compound	system	functional	remark	filled Kohn-Sham level of H relative to the conduction band minimum, charge -1 [eV]
H at an interstitial site in low-density amorphous InGaZnO4, ρ = 5.24 g cm⁻³	mean value over the sites	HISS	a learned potential made the glass; leaves out levels buried in the valence band, so may be too shallow	-2.87